We ran transition-state theory on optB88-vdW//r2SCAN+rVV10 on the reaction O-H* + Ru(dmbd)(CO)3 → O-Ru(CO)3(dmbd·H)* (Ru(dmbd)(CO)3 = tricarbonyl(2,3-dimethylbutadiene)ruthenium) at a full inhibitor layer of (dimethylamino)trimethylsilane (bound by SiMe3(NMe2) + H* → SiC3H9* + C2H7N; 2.8 per nm²) on OH-terminated amorphous SiO2 (4.1 OH nm⁻²) (1.45 nm² cell, gas at 10 Pa) (remark: not checked against measurements; a higher saddle may lie on the way; one patch of a glass that a learned potential made; the slab has a lower form; with estimated vibrations) and found that its base-10 logarithm of the per-site net rate in s⁻¹ at 150 °C, assuming no competing reactions is -38.2, its base-10 logarithm of the per-site net rate in s⁻¹ at 250 °C, assuming no competing reactions is -31.6 and its base-10 logarithm of the per-site net rate in s⁻¹ at 350 °C, assuming no competing reactions is -27.1. We ran transition-state theory on optB88-vdW//r2SCAN+rVV10 on the reaction [C6H6N]* + WF6 → F* + [C6H6N]WF5 at a full inhibitor layer of aniline (bound by aniline → C6H6N* + ½ H2; 4.5 per nm²) on clean TiN(100) (1.78 nm² cell, gas at 10 Pa) (remark: not checked against measurements; from a constrained structure, not a true saddle; in the adsorbed product the ligand only bridges to the surface; other bonds change too; the top may be a constrained point on the way into the layer; with estimated vibrations) and found that its base-10 logarithm of the per-site net rate in s⁻¹ at 250 °C, assuming no competing reactions is -11.8, its base-10 logarithm of the per-site net rate in s⁻¹ at 400 °C, assuming no competing reactions is -9.1 and its base-10 logarithm of the per-site net rate in s⁻¹ at 550 °C, assuming no competing reactions is -7.3. When the reaction Hf(OtBu)4 → Hf(OtBu)3* + OtBu* (Hf(OtBu)4 = tetrakis(tert-butoxo)hafnium) on bare Pt(111) slab (1.67 nm² cell, gas at 10 Pa) is calculated with transition-state theory on rev-vdW-DF2//r2SCAN+rVV10 (remark: this method missed its lab check on sticking probabilities; its electronic state is in doubt; the product can fall back, so it assumes a further step that takes 1 s; the saddle may be that of another motion; with estimated vibrations), the base-10 logarithm of the per-site net rate in s⁻¹ at 150 °C, assuming no competing reactions is 0.0, the base-10 logarithm of the per-site net rate in s⁻¹ at 250 °C, assuming no competing reactions is -0.2, the base-10 logarithm of the per-site net rate in s⁻¹ at 350 °C, assuming no competing reactions is -2.6 and the base-10 logarithm of the per-site net rate in s⁻¹ at 450 °C, assuming no competing reactions is -4.8. When the reaction Ge-H* + BuSH → Ge-SBu* + H2 (BuSH = butanethiol) on Si0.5Ge0.5(100), with OH on each dimer's Si and H on its Ge, on alternate sides of the row (1.22 nm² cell, gas at 10 Pa) is calculated with transition-state theory on r2SCAN+rVV10 (remark: this method missed its lab check on sticking probabilities; one random arrangement of the alloy; with estimated vibrations), the base-10 logarithm of the per-site net rate in s⁻¹ at 150 °C, assuming no competing reactions is -13.2, the base-10 logarithm of the per-site net rate in s⁻¹ at 250 °C, assuming no competing reactions is -10.8, the base-10 logarithm of the per-site net rate in s⁻¹ at 350 °C, assuming no competing reactions is -9.2 and the base-10 logarithm of the per-site net rate in s⁻¹ at 450 °C, assuming no competing reactions is -8.1. We ran transition-state theory on rev-vdW-DF2//r2SCAN+rVV10 on the reaction O-H* + HfI4 → O-HfI3* + HI at a full inhibitor layer of aniline (bound by aniline + OH* → C6H6N* + H2O; 4.2 per nm²), less one molecule per cell, on OH-terminated amorphous HfO2 (6.7 OH nm⁻²) (1.19 nm² cell, gas at 10 Pa) (remark: not checked against measurements; one patch of a glass that a learned potential made; with estimated vibrations) and found that its base-10 logarithm of the per-site net rate in s⁻¹ at 150 °C, assuming no competing reactions is -8.4, its base-10 logarithm of the per-site net rate in s⁻¹ at 250 °C, assuming no competing reactions is -7.2 and its base-10 logarithm of the per-site net rate in s⁻¹ at 350 °C, assuming no competing reactions is -6.3. We ran transition-state theory on HSE06-D3(BJ)//r2SCAN+rVV10 on the reaction Mo(PhEt)2 → Mo(PhEt)* + PhEt (with further changes of bonds; Mo(PhEt)2 = bis(ethylbenzene)molybdenum) on H/Si(100)-(2×1) at one H per dimer atom (1.18 nm² cell, gas at 10 Pa) (remark: r2SCAN+rVV10 missed its lab check on sticking probabilities; a lower path may exist; a structure isn't fully relaxed; an electron probably moves on adsorption; crowded by its periodic images; from a constrained structure, not a true saddle; other bonds change too; with estimated vibrations) and found that its base-10 logarithm of the per-site net rate in s⁻¹ at 150 °C, assuming no competing reactions is -18.1, its base-10 logarithm of the per-site net rate in s⁻¹ at 250 °C, assuming no competing reactions is -15.0, its base-10 logarithm of the per-site net rate in s⁻¹ at 350 °C, assuming no competing reactions is -12.8 and its base-10 logarithm of the per-site net rate in s⁻¹ at 450 °C, assuming no competing reactions is -11.2. We ran transition-state theory on optB88-vdW//r2SCAN+rVV10 on the reaction [C4H7O]* + MoOCl4 → Cl* + [C4H7O]MoOCl3* at a full inhibitor layer of butanal (bound by butanal → C4H7O* + ½ H2; 4.0 per nm²) on bare W(110) slab (1.48 nm² cell, gas at 10 Pa) (remark: not checked against measurements; from a constrained structure, not a true saddle; the adsorbed precursor is ionized, so this holds only at about one per cell; the product can fall back, so it assumes a further step that takes 1 s; the top may be a constrained point on the way into the layer; with estimated vibrations) and found that its base-10 logarithm of the per-site net rate in s⁻¹ at 250 °C, assuming no competing reactions is -0.2, its base-10 logarithm of the per-site net rate in s⁻¹ at 400 °C, assuming no competing reactions is -3.3 and its base-10 logarithm of the per-site net rate in s⁻¹ at 550 °C, assuming no competing reactions is -5.2. We ran transition-state theory on optB88-vdW//r2SCAN+rVV10 on the reaction Ru(tmm)(CO)3 → Ru(tmm)(CO)3* (between the inhibitors; Ru(tmm)(CO)3 = tricarbonyl(trimethylenemethane)ruthenium) at a full inhibitor layer of ethanol (bound by EtOH → C2H5O* + ½ H2; 5.9 per nm²), less one molecule per cell, on bare Mo(110) (1.54 nm² cell, gas at 10 Pa) (remark: not checked against measurements; a lower path may exist; from a constrained structure, not a true saddle; the inhibitors move aside, over an unknown barrier; the reference layer relaxed to a lower form; the top may be a constrained point on the way into the layer; with estimated vibrations) and found that its base-10 logarithm of the per-site net rate in s⁻¹ at 150 °C, assuming no competing reactions is -11.5, its base-10 logarithm of the per-site net rate in s⁻¹ at 250 °C, assuming no competing reactions is -9.8 and its base-10 logarithm of the per-site net rate in s⁻¹ at 350 °C, assuming no competing reactions is -8.5. We ran transition-state theory on r2SCAN+rVV10 on the reaction BuSH → SBu* + H* (by S-H scission; BuSH = butanethiol) on OH-terminated amorphous TiO2 (4.1 OH nm⁻²) (1.46 nm² cell, gas at 10 Pa) (remark: this method missed its lab check on sticking probabilities; one patch of a glass that a learned potential made; the product can fall back, so it assumes a further step that takes 1 s; the product is barely a minimum; with estimated vibrations) and found that its base-10 logarithm of the per-site net rate in s⁻¹ at 150 °C, assuming no competing reactions is -5.7, its base-10 logarithm of the per-site net rate in s⁻¹ at 250 °C, assuming no competing reactions is -7.4, its base-10 logarithm of the per-site net rate in s⁻¹ at 350 °C, assuming no competing reactions is -8.6 and its base-10 logarithm of the per-site net rate in s⁻¹ at 450 °C, assuming no competing reactions is -9.4. We ran transition-state theory on HSE06-D3(BJ)//r2SCAN+rVV10 on the reaction Mo(CO)6 → MoC6O6(NH2)* (in which the surface's Si-N bond parts, with what it took from the surface in brackets) at a full inhibitor layer of pivalic acid (bound by tBuCOOH + NH2* → C5H9O2* + NH3; 3.4 per nm²), less one molecule per cell, on non-crystalline Si3N4 with 4.3 surface NH2 and 4.3 surface NH per square nanometer (1.16 nm² cell, gas at 10 Pa) (remark: not checked against measurements; its edge-sharing tetrahedra may be unusually reactive; one patch of a glass that a learned potential made; the product can fall back, so it assumes a further step that takes 1 s; the slab has a lower form; with estimated vibrations) and found that its base-10 logarithm of the per-site net rate in s⁻¹ at 150 °C, assuming no competing reactions is -23.6, its base-10 logarithm of the per-site net rate in s⁻¹ at 250 °C, assuming no competing reactions is -19.4 and its base-10 logarithm of the per-site net rate in s⁻¹ at 350 °C, assuming no competing reactions is -18.1. We ran transition-state theory on r2SCAN+rVV10 on the reaction C5H7O2* + NH3 → Hacac + NH2* at a full inhibitor layer of acetylacetone (enol) (bound by Hacac → C5H7O2* + ½ H2; 2.7 per nm²) on bare Cu(111) slab (1.48 nm² cell, gas at 10 Pa) (remark: this method missed its lab check on layers' densities and losses; includes a rearrangement of the surface; other bonds change too) and found that its base-10 logarithm of the per-site net rate in s⁻¹ at 150 °C, assuming no competing reactions is -3.7, its base-10 logarithm of the per-site net rate in s⁻¹ at 250 °C, assuming no competing reactions is -2.2, its base-10 logarithm of the per-site net rate in s⁻¹ at 350 °C, assuming no competing reactions is -1.5 and its base-10 logarithm of the per-site net rate in s⁻¹ at 450 °C, assuming no competing reactions is -1.1. We ran transition-state theory on rev-vdW-DF2//r2SCAN+rVV10 on the reaction O-H* + MoO2Cl2 → O-MoO2Cl* + HCl at a full inhibitor layer of hexafluoroacetylacetone (enol) (bound by Hhfac + OH* → C5HO2F6* + H2O; 2.7 per nm²), less one molecule per cell, on OH-terminated amorphous Al2O3 (7.2 OH nm⁻²) (1.11 nm² cell, gas at 10 Pa) (remark: not checked against measurements; one patch of a glass that a learned potential made; the slab has a lower form; with estimated vibrations) and found that its base-10 logarithm of the per-site net rate in s⁻¹ at 250 °C, assuming no competing reactions is -4.4, its base-10 logarithm of the per-site net rate in s⁻¹ at 400 °C, assuming no competing reactions is -4.0 and its base-10 logarithm of the per-site net rate in s⁻¹ at 550 °C, assuming no competing reactions is -3.7.